Computed values

## Pt2CuIn in Pmmm
DFT-HSE06 results
computed band gap: 0.00 eV

## PtNi$_{3}$Al$_{4}$ in Cmmm, #65
DFT-r2SCAN results
phonon-limited resistivity at 300 K: 10.0 μΩ cm

## HfRuN in P4/nmm, #129
LAK results
volume: 12.9 Å³/atom

## ZrAl$_{2}$Si in I4/mmm, #139
MS1 results
volume: 16.8 Å³/atom

## LaPdGa in Imm2, #44
PET-OMat-S (machine-learned potential) results
bulk modulus: 69 GPa

## Li2HgSnSeTe3 in Cm, +2.4% uniaxial strain along [010], other dimensions held
LAK results
computed band gap: 0.89 eV

## WTiSiN in Pmm2, #25
AM05 results
remark: doubtful: it includes the strain energy of another functional's geometry
formation energy: -0.52 eV/atom

## InTlBi$_{2}$ in I$\bar{4}$2d, #122
DFT-PBEsol results
volume: 39.1 Å³/atom